[scalar-relativistic ωB97M-V] isolated neutral N–Sc diatomic system, lowest electronic state found, spin-unrestricted (remark: unlike r2SCAN's): twice the total spin projection (2S_z) at 0.125 Å = 2, twice the total spin projection (2S_z) at 0.15 Å = 2, twice the total spin projection (2S_z) at 0.2 Å = 2, twice the total spin projection (2S_z) at 0.25 Å = 2, twice the total spin projection (2S_z) at 0.3 Å = 2, twice the total spin projection (2S_z) at 0.35 Å = 2
[scalar-relativistic CCSD(T)] isolated neutral Cr–Pd diatomic system, lowest electronic state found, spin-unrestricted (remark: unlike r2SCAN's): twice the total spin projection (2S_z) at 1.4 Å = 2
[scalar-relativistic r2SCAN] isolated neutral Sn–I diatomic system, lowest electronic state found, spin-unrestricted (remark: spin-contaminated, so the true ground state's may differ): twice the total spin projection (2S_z) at 0.6 Å = 1
[scalar-relativistic Hartree-Fock] isolated neutral O–Ta diatomic system, lowest electronic state found, spin-unrestricted (remark: unlike r2SCAN's): twice the total spin projection (2S_z) at 0.7 Å = 3, twice the total spin projection (2S_z) at 0.8 Å = 3, twice the total spin projection (2S_z) at 1.1 Å = 3, twice the total spin projection (2S_z) at 1.2 Å = 3
[scalar-relativistic r2SCAN] isolated neutral Te–Ba diatomic system, lowest electronic state found, spin-unrestricted: twice the total spin projection (2S_z) at 1 Å = 2, twice the total spin projection (2S_z) at 1.1 Å = 2, twice the total spin projection (2S_z) at 1.2 Å = 2, twice the total spin projection (2S_z) at 1.3 Å = 2, twice the total spin projection (2S_z) at 1.4 Å = 2, twice the total spin projection (2S_z) at 1.5 Å = 2
[scalar-relativistic r2SCAN] isolated neutral P–Lu diatomic system, lowest electronic state found, spin-unrestricted: twice the total spin projection (2S_z) at 0.25 Å = 2, twice the total spin projection (2S_z) at 0.3 Å = 2, twice the total spin projection (2S_z) at 0.35 Å = 2, twice the total spin projection (2S_z) at 0.4 Å = 2, twice the total spin projection (2S_z) at 0.45 Å = 2, twice the total spin projection (2S_z) at 0.5 Å = 2
[scalar-relativistic MP2] isolated neutral Si–Ta diatomic system, lowest electronic state found, spin-unrestricted (remark: unlike r2SCAN's): twice the total spin projection (2S_z) at 1.6 Å = 1, twice the total spin projection (2S_z) at 2.2 Å = 1
[scalar-relativistic Hartree-Fock] isolated neutral Mg–Tl diatomic system, lowest electronic state found, spin-unrestricted (remark: unlike r2SCAN's): twice the total spin projection (2S_z) at 0.25 Å = 3, twice the total spin projection (2S_z) at 2 Å = 3
[scalar-relativistic r2SCAN] isolated neutral Cr–Pb diatomic system, lowest electronic state found, spin-unrestricted: twice the total spin projection (2S_z) at 0.3 Å = 2, twice the total spin projection (2S_z) at 0.35 Å = 0.00, twice the total spin projection (2S_z) at 0.4 Å = 0.00, twice the total spin projection (2S_z) at 0.45 Å = 0.00, twice the total spin projection (2S_z) at 0.6 Å = 0.00, twice the total spin projection (2S_z) at 0.7 Å = 0.00
[scalar-relativistic PBE0] isolated neutral He–Y diatomic system, lowest electronic state found, spin-unrestricted (remark: unlike r2SCAN's): twice the total spin projection (2S_z) at 0.125 Å = 3, twice the total spin projection (2S_z) at 0.2 Å = 3, twice the total spin projection (2S_z) at 0.25 Å = 3, twice the total spin projection (2S_z) at 0.8 Å = 1, twice the total spin projection (2S_z) at 0.9 Å = 1
[scalar-relativistic r2SCAN] isolated neutral Cl–Ga diatomic system, lowest electronic state found, spin-unrestricted: twice the total spin projection (2S_z) at 0.5 Å = 2, twice the total spin projection (2S_z) at 0.6 Å = 2, twice the total spin projection (2S_z) at 0.7 Å = 0.00, twice the total spin projection (2S_z) at 0.8 Å = 0.00, twice the total spin projection (2S_z) at 0.9 Å = 0.00, twice the total spin projection (2S_z) at 1 Å = 0.00
[scalar-relativistic MP2] isolated neutral V–W diatomic system, lowest electronic state found, spin-unrestricted (remark: less sure, as one determinant describes the pair poorly; unlike r2SCAN's): twice the total spin projection (2S_z) at 2 Å = 5
[scalar-relativistic r2SCAN] isolated neutral Se–Ag diatomic system, lowest electronic state found, spin-unrestricted: twice the total spin projection (2S_z) at 0.3 Å = 1, twice the total spin projection (2S_z) at 0.4 Å = 1, twice the total spin projection (2S_z) at 0.45 Å = 1, twice the total spin projection (2S_z) at 0.5 Å = 1, twice the total spin projection (2S_z) at 0.6 Å = 1, twice the total spin projection (2S_z) at 0.7 Å = 1
[scalar-relativistic MP2] isolated neutral Be–W diatomic system, lowest electronic state found, spin-unrestricted (remark: unlike r2SCAN's): twice the total spin projection (2S_z) at 0.25 Å = 2, twice the total spin projection (2S_z) at 0.3 Å = 2, twice the total spin projection (2S_z) at 0.35 Å = 2, twice the total spin projection (2S_z) at 1.6 Å = 0.00
[scalar-relativistic r2SCAN] isolated neutral He–Cr diatomic system, lowest electronic state found, spin-unrestricted: twice the total spin projection (2S_z) at 0.05 Å = 4, twice the total spin projection (2S_z) at 0.07 Å = 4, twice the total spin projection (2S_z) at 0.1 Å = 4, twice the total spin projection (2S_z) at 0.125 Å = 4, twice the total spin projection (2S_z) at 0.15 Å = 4, twice the total spin projection (2S_z) at 0.2 Å = 2
[scalar-relativistic PBE0] homonuclear pair of neutral zirconium atoms in isolation, lowest electronic state found, spin-unrestricted (remark: the basis may hold a barely bound electron too tightly; unlike r2SCAN's): twice the total spin projection (2S_z) at 0.35 Å = 2
[scalar-relativistic LDA] an isolated pair of neutral Ne and Xe atoms, lowest electronic state found, spin-unrestricted (remark: unlike r2SCAN's): twice the total spin projection (2S_z) at 0.2 Å = 0.00
[scalar-relativistic ωB97M-V] isolated neutral Ga–Cs diatomic system, lowest electronic state found, spin-unrestricted (remark: unlike r2SCAN's): twice the total spin projection (2S_z) at 0.35 Å = 2, twice the total spin projection (2S_z) at 0.4 Å = 2
[scalar-relativistic r2SCAN] an isolated pair of neutral Ca and Au atoms, lowest electronic state found, spin-unrestricted: twice the total spin projection (2S_z) at 0.3 Å = 1, twice the total spin projection (2S_z) at 0.35 Å = 1, twice the total spin projection (2S_z) at 0.4 Å = 1, twice the total spin projection (2S_z) at 0.45 Å = 1, twice the total spin projection (2S_z) at 0.5 Å = 3, twice the total spin projection (2S_z) at 0.6 Å = 3
[scalar-relativistic r2SCAN] an isolated pair of neutral H and Xe atoms, lowest electronic state found, spin-unrestricted: twice the total spin projection (2S_z) at 0.25 Å = 1, twice the total spin projection (2S_z) at 0.3 Å = 1, twice the total spin projection (2S_z) at 0.35 Å = 1, twice the total spin projection (2S_z) at 0.4 Å = 1, twice the total spin projection (2S_z) at 0.45 Å = 1, twice the total spin projection (2S_z) at 0.5 Å = 1
[scalar-relativistic r2SCAN] isolated neutral Ne–La diatomic system, lowest electronic state found, spin-unrestricted: twice the total spin projection (2S_z) at 0.2 Å = 1, twice the total spin projection (2S_z) at 0.25 Å = 1, twice the total spin projection (2S_z) at 0.3 Å = 1, twice the total spin projection (2S_z) at 0.35 Å = 1, twice the total spin projection (2S_z) at 0.4 Å = 1, twice the total spin projection (2S_z) at 0.45 Å = 3
[scalar-relativistic ωB97M-V] isolated neutral V–Kr diatomic system, lowest electronic state found, spin-unrestricted (remark: unlike r2SCAN's): twice the total spin projection (2S_z) at 1.4 Å = 3, twice the total spin projection (2S_z) at 1.5 Å = 3, twice the total spin projection (2S_z) at 1.6 Å = 3, twice the total spin projection (2S_z) at 1.8 Å = 3, twice the total spin projection (2S_z) at 2 Å = 3, twice the total spin projection (2S_z) at 2.2 Å = 3
[scalar-relativistic r2SCAN] isolated neutral Ni–Hf diatomic system, lowest electronic state found, spin-unrestricted: twice the total spin projection (2S_z) at 0.7 Å = 4, twice the total spin projection (2S_z) at 0.8 Å = 2, twice the total spin projection (2S_z) at 0.9 Å = 2, twice the total spin projection (2S_z) at 1 Å = 2, twice the total spin projection (2S_z) at 1.4 Å = 2, twice the total spin projection (2S_z) at 1.5 Å = 2
[scalar-relativistic r2SCAN] isolated neutral Rh–Au diatomic system, lowest electronic state found, spin-unrestricted: twice the total spin projection (2S_z) at 0.4 Å = 4, twice the total spin projection (2S_z) at 0.5 Å = 0.00, twice the total spin projection (2S_z) at 0.7 Å = 0.00, twice the total spin projection (2S_z) at 0.8 Å = 2, twice the total spin projection (2S_z) at 0.9 Å = 2, twice the total spin projection (2S_z) at 1 Å = 2
[scalar-relativistic r2SCAN] isolated neutral C–Ag diatomic system, lowest electronic state found, spin-unrestricted: twice the total spin projection (2S_z) at 0.45 Å = 3, twice the total spin projection (2S_z) at 0.5 Å = 3, twice the total spin projection (2S_z) at 0.6 Å = 1, twice the total spin projection (2S_z) at 0.7 Å = 1, twice the total spin projection (2S_z) at 0.8 Å = 1, twice the total spin projection (2S_z) at 0.9 Å = 1
[scalar-relativistic r2SCAN] isolated neutral Na–Pb diatomic system, lowest electronic state found, spin-unrestricted: twice the total spin projection (2S_z) at 0.6 Å = 1, twice the total spin projection (2S_z) at 0.7 Å = 1, twice the total spin projection (2S_z) at 0.8 Å = 1, twice the total spin projection (2S_z) at 0.9 Å = 1, twice the total spin projection (2S_z) at 1 Å = 1, twice the total spin projection (2S_z) at 1.1 Å = 3
[scalar-relativistic r2SCAN] an isolated pair of neutral Zn and Cd atoms, lowest electronic state found, spin-unrestricted (remark: the basis may hold a barely bound electron too tightly): twice the total spin projection (2S_z) at 0.3 Å = 0.00
[scalar-relativistic r2SCAN] isolated neutral Sc–As diatomic system, lowest electronic state found, spin-unrestricted: twice the total spin projection (2S_z) at 1.2 Å = 2, twice the total spin projection (2S_z) at 1.3 Å = 2, twice the total spin projection (2S_z) at 1.4 Å = 2, twice the total spin projection (2S_z) at 1.5 Å = 2, twice the total spin projection (2S_z) at 1.6 Å = 2, twice the total spin projection (2S_z) at 1.8 Å = 0.00
[scalar-relativistic Hartree-Fock] an isolated pair of neutral K and Sb atoms, lowest electronic state found, spin-unrestricted (remark: unlike r2SCAN's): twice the total spin projection (2S_z) at 0.25 Å = 2, twice the total spin projection (2S_z) at 2.2 Å = 2
[scalar-relativistic r2SCAN] isolated neutral Ga–Br diatomic system, lowest electronic state found, spin-unrestricted: twice the total spin projection (2S_z) at 1.2 Å = 0.00, twice the total spin projection (2S_z) at 1.3 Å = 0.00, twice the total spin projection (2S_z) at 1.4 Å = 0.00, twice the total spin projection (2S_z) at 1.5 Å = 0.00, twice the total spin projection (2S_z) at 1.6 Å = 0.00, twice the total spin projection (2S_z) at 1.8 Å = 0.00
[scalar-relativistic Hartree-Fock] an isolated pair of neutral Cu and Hf atoms, lowest electronic state found, spin-unrestricted (remark: unlike r2SCAN's): twice the total spin projection (2S_z) at 2 Å = 3, twice the total spin projection (2S_z) at 2.2 Å = 3
[scalar-relativistic r2SCAN] an isolated pair of neutral He and N atoms, lowest electronic state found, spin-unrestricted: twice the total spin projection (2S_z) at 0.25 Å = 1, twice the total spin projection (2S_z) at 0.3 Å = 1, twice the total spin projection (2S_z) at 0.35 Å = 1, twice the total spin projection (2S_z) at 0.4 Å = 1, twice the total spin projection (2S_z) at 0.45 Å = 1, twice the total spin projection (2S_z) at 0.5 Å = 1